Calculated properties

bare TiN (100) substrate, surface Ti atom (bonded to 5 N, and to N of the adsorbate; level with the adsorbate-free surface's top heavy atom; one of 2 alike) beside the adsorbed product of the step Zr(NMe2)4 → Zr(NMe2)3* + NMe2*, coverage 0.86 per nm² / RPBE ΔSCF on r2SCAN+rVV10 geometries (remark: its lab check passed, but had no case like this; the program warned about the relaxation's electronic state; the product may have lower forms) / titanium 2p3/2 core-electron binding energy shift (ΔCEBE) from the same level in the substrate -0.03 eV
Co(iPr-dad)2 adsorbed on Si-terminated CoSi2(111) precovered with 6.1 Co per nm², 1.49 nm² cell, iPr-dad: 1,4-diisopropyl-1,4-diazabutadiene / r2SCAN+rVV10//rev-vdW-DF2 (remark: the same calculation in rev-vdW-DF2 missed its lab check on clean surfaces; may include the slab's own magnetism; it binds differently on the clean surface) / weakening of adsorption relative to the clean surface (positive if weaker) -1.80 eV
melt-quenched amorphous InGaZnO4 (quench rate 3 K/ps), O atom (neighbours Ga at 1.85 Å (which has 2 O), Zn at 2.00 Å (4 O), In at 2.20 Å (6 O), In at 2.36 Å (6 O); 3.06 Å from the defect) at an O vacancy holding one H (charge 0; as H on metal; the missing O was bonded to 2 In and 1 Ga; nearest metals Ga at 1.7 Å, In at 2.0 Å, In at 2.4 Å, Ga at 3.3 Å and Zn at 3.4 Å) / r2SCAN meta-GGA (remark: not checked against measurements; a learned potential made the glass; it may ionize in a larger cell; this form is never the stable one in HSE06) / ¹⁷O isotropic hyperfine coupling constant -49.7 MHz / principal ¹⁷O hyperfine coupling constant of smallest magnitude -40.0 MHz / oxygen-17 principal hyperfine parameter A of intermediate magnitude -40.3 MHz / principal value of A(¹⁷O) with the largest magnitude -68.6 MHz
MgO (Fm-3m), complex formed by Ti replacing Mg and B replacing Mg, charge -1, spin 1, about Cs symmetry, nucleus: O with 5 Mg at 1.96 to 2.07 Å, 3.68 Å from the atom with the most spin, mean of 2 alike / HSE06 hybrid DFT / isotropic hyperfine parameter a for ¹⁷O -9.00 MHz / anisotropic part b of the ¹⁷O hyperfine interaction (A∥ = a_iso + 2b) -1.73 MHz / ¹⁷O NQCC 1.41 MHz / nuclear quadrupole coupling asymmetry η 0.38 / net spin within the atom's Voronoi cell 0.022 electrons / s-orbital spin population in the atom's PAW sphere 0.002 electrons
amorphous indium-zinc oxide (1:2 In:Zn), O atom (neighbours In at 2.05 Å (which has 4 O), In at 2.15 Å (5 O), In at 2.27 Å (5 O); 2.35 Å from the defect) at an O vacancy (charge +2; the missing O was bonded to 2 In and 2 Zn; nearest metals Zn at 2.2 Å, In at 2.5 Å, Zn at 2.6 Å, In at 2.6 Å and Zn at 3.3 Å), 1 eV broadening, energy scale calibrated to ZnO's measured peak / r2SCAN with half a core hole (remark: not checked against measurements; a learned potential made the glass) / O K-edge absorption intensity at the top of peak 1 of 3 (as a cross section) 1.09 Mb / σ_peak (O K-edge, 2nd of 3 peaks) 0.74 Mb / O K-edge XANES peak cross-section (peak 3 of 3) 1.00 Mb
monoclinic-phase (001) HfO2 on top of a-SiO2, O atom (bonded to 2 Si at 1.64 to 1.66 Å and 1 Hf at 2.64 Å; 3.7 Å from the defect's centre; 1.1 Å into the amorphous SiO2 from the interface) at an O vacancy with added 2 H (charge 0; 0.3 Å into the amorphous SiO2 from the interface) in a stack / r2SCAN ΔSCF on HSE06 geometries (remark: atoms' shifts narrowly missed their lab check; one small model of the interface; atoms move off their sites; includes this model's interface dipole) / O 1s XPS peak shift on the binding-energy scale, measured from the mean position inside the defect-free monoclinic-phase HfO2 2.06 eV
zinc-blende SiGe, complex formed by an O interstitial defect and Sb replacing Si, an ordered alloy, charge -1 / r2SCAN meta-GGA (remark: such values missed their lab check; one k-point can split like atoms by about 0.3 eV) / ΔEB(Ge 2p) w.r.t. perfect bulk (initial-state approx., 1 atom, 2.4 Å from defect center) -0.19 eV / ΔEB(Ge 2p) w.r.t. perfect bulk (initial-state approx., 1 atom, 2.5 Å from defect center) -0.20 eV / Si 2p ΔBE (initial state, defective minus perfect crystal, 2-atom average at 2.5 Å from the defect center) -0.16 eV / ΔEB(Ge 2p) w.r.t. perfect bulk (initial-state approx., 1 atom, 2.6 Å from defect center) 0.06 eV / ΔEB(Si 2p) w.r.t. perfect bulk (initial-state approx., 1 atom, 3.2 Å from defect center) -0.33 eV / initial-state Ge 2p core-level binding-energy shift relative to the perfect crystal (single atom 3.7 Å from the defect center, lower value of the 2 inequivalent sites at that distance) -0.82 eV
WSi2 (I4/mmm), Pd solute, rich limits set by the pure elements or spontaneous vacancies, ignoring other compounds / RPBE on r2SCAN geometries (remark: not checked against measurements; may not be converged with the cell's size; this route is in doubt) / activation energy for interstitial diffusion at equilibrium under W-rich conditions, referenced to the most stable site 6.07 eV / activation energy for interstitial diffusion at equilibrium under Si-rich conditions, referenced to the most stable site 6.41 eV
m-HfO2, complex formed by a Li interstitial defect and Sr replacing Hf, charge 0, spin 1/2, about C1 symmetry, nucleus: O with 3 Hf at 2.03 to 2.13 Å, 2.77 Å from the atom with the most spin / r2SCAN on HSE06 geometries (remark: this charge is never the stable one; in a test radical the isotropic part was over 25% off the all-electron value) / isotropic hyperfine parameter a for ¹⁷O -4.72 MHz / anisotropic part b of the ¹⁷O hyperfine interaction (A∥ = a_iso + 2b) -4.13 MHz
fluorinated monoclinic HfO2(-111), with 18.3 F per nm², reaction Hf(Me2amd)3* + F* → Hf vacancy + HfF(Me2amd)3(g) (Me2amd = N,N'-dimethylacetamidinate) at a top Hf atom (originally bonded to 6 F; already out on the surface, 6.3 Å from its lattice site), in a rebuilt form of the surface, 1.31 nm² cell / HSE06-D3(BJ)//r2SCAN+rVV10 (remark: not checked against measurements; the surface has many rebuilt forms, and lower ones may exist; the surface is metastable, as it has a lower form) / E_des of the etch product 4.05 eV
a-In–Ga–Zn–O with cation ratio In:Ga:Zn = 5:1:3, Ga atom (neighbours O at 1.81, 1.87, 1.87, 2.01 and 2.20 Å; nearest metal Zn at 2.82 Å), defect-free, quenched sample 6 / LAK ΔSCF on r2SCAN geometries (remark: not checked against measurements; a learned potential made the glass) / Ga 2p core-level binding energy shift relative to the Ga average in the defect-free film -0.13 eV
amorphous indium-gallium oxide (3:1 In:Ga), In atom (bonded to 6 O; 3.43 Å from the defect) at interstitial H (charge +1; as a hydroxyl; nearest metals Ga at 2.4 Å, In at 2.6 Å, In at 2.7 Å, In at 2.8 Å and In at 3.1 Å) / r2SCAN meta-GGA (remark: such values missed their lab check, which had only other elements; a learned potential made the glass) / ¹¹⁵In quadrupolar coupling constant C_Q 163 MHz / asymmetry parameter of the nuclear quadrupole interaction 0.49
clean wurtzite ZnO(10-10), ordered monolayer of the thiol C11H24OS (R-SH → RS* + H*, R = 11-hydroxyundecyl, H* on a surface anion), 3.98 molecules per nm², 2 per cell / rev-vdW-DF2 (remark: this kind of calculation missed its lab check; such changes were mostly too negative) / coating-induced vacuum level shift without band bending -0.95 eV
theta-Al2O3, complex formed by a missing O atom and N replacing O, charge 0, spin 1/2, on the O site with 3 Al at a mean 1.83 Å and the O site with 4 Al at a mean 1.93 Å, about Cs symmetry, nucleus: O with 3 Al at 1.76 to 1.89 Å, 3.43 Å from the atom with the most spin, mean of 2 alike / HSE06 hybrid DFT (remark: this charge is never the stable one) / isotropic hyperfine parameter a for ¹⁷O -11.0 MHz / anisotropic part b of the ¹⁷O hyperfine interaction (A∥ = a_iso + 2b) -2.04 MHz / ¹⁷O NQCC 3.56 MHz / nuclear quadrupole coupling asymmetry η 0.10 / net spin within the atom's Voronoi cell 0.018 electrons / s-orbital spin population in the atom's PAW sphere 0.001 electrons
TaAs (I41md), freestanding 1.17 nm thick membrane with (001) surface orientation, made, 8 atomic layers, unlike faces with the top one Ta-terminated, with 8.4 O atoms/nm² adsorbed in an ordered layer on the top face, 300 K, current along the more conductive in-plane <100> axis / r2SCAN meta-GGA (remark: not checked against measurements; for the clean film: a lower magnetic state may have been missed; for the clean film: magnetic here, unlike the bulk, perhaps spuriously) / ballistic conductance relative to the clean film along the same crystal direction 1.12
amorphous In-Zn oxide (In:Zn = 1:3), O atom (bonded to 4 Zn; 3.90 Å from the defect) at an O vacancy (charge +2; the missing O was bonded to 1 In and 3 Zn; nearest metals Zn at 2.1 Å, Zn at 2.1 Å, In at 2.5 Å, Zn at 2.8 Å and In at 3.3 Å) / LAK on r2SCAN geometries (remark: such values missed their lab check; a learned potential made the glass) / ¹⁷O quadrupolar coupling constant C_Q -2.18 MHz